Crystal	Functional	Remark	Result
interstitial H in amorphous In-Ga-Zn oxide (In:Ga:Zn = 2:1:2)	HSE06 (relaxed in HSE06)	a learned potential made the glass; not checked against measurements; only 4 of 28 sites gave a value; in r2SCAN it would probably ionise first at some sites; a larger cell would probably lower r2SCAN's barrier at most sites	inter-site standard deviation of the lowest single-step barrier, metal-bound H to hydroxyl, charge -1 0.22 eV
H_i in a-In-Zn-O (In:Zn = 1:1)	hybrid DFT (HSE06)	a learned potential made the glass; not checked against measurements; in r2SCAN it would probably ionise first at some sites; a larger cell would probably lower r2SCAN's barrier at some sites	spread (1σ) over sites in the smallest single-hop diffusion barrier of H among the cations, charge state -1 0.35 eV
H_i in a-In-Ga-Zn-O (In:Ga:Zn = 1:4:1)	HSE06 (relaxed in HSE06)	a learned potential made the glass; not checked against measurements; in r2SCAN it would probably ionise first at some sites	spread (1σ) over sites in the smallest single-hop diffusion barrier of H among the cations, charge state -1 0.39 eV
H_i in a-In-Ga-Zn-O (In:Ga:Zn = 2:3:1)	hybrid DFT (HSE06)	a learned potential made the glass; not checked against measurements; only 13 of 32 sites gave a value; in r2SCAN it would probably ionise first at some sites; a larger cell would probably lower r2SCAN's barrier at some sites	inter-site standard deviation of the lowest single-step barrier, metal-bound H to hydroxyl, charge -1 0.36 eV
oxygen vacancy in amorphous In–Zn–O (In:Zn = 2:1)	DFT (r2SCAN)	a learned potential made the glass; not checked against measurements	std. dev. over sites of the lowest single-hop barrier for the vacancy to move, charge +2 0.21 eV
hydrogen-occupied oxygen vacancy (one H) in a-In-Ga-Zn-O, metal atomic ratio In:Ga:Zn = 2:1:3	DD-PBE0	a learned potential made the glass; not checked against measurements; in r2SCAN it would probably ionise first at some sites	spread (1σ) over sites in the smallest single-hop diffusion barrier of H among the cations, charge state +1 0.80 eV; inter-site standard deviation of the lowest single-step barrier, metal-bound H to hydroxyl, charge +1 0.34 eV
H_i in a-Ga-Zn-O (Ga:Zn = 1:5)	HSE06 (relaxed in HSE06)	a learned potential made the glass; not checked against measurements	SD over sites of the lowest one-hop proton transfer barrier to another O, charge state +1 0.28 eV; spread (1σ) over sites in the smallest single-hop diffusion barrier of H among the cations, charge state -1 0.33 eV
two H sitting in one O vacancy of amorphous In-Ga-Zn oxide having In:Ga:Zn = 5:1:3	DD-PBE0	a learned potential made the glass; not checked against measurements	spread (1σ) over sites in the smallest single-hop diffusion barrier of H among the cations, charge state 0 0.61 eV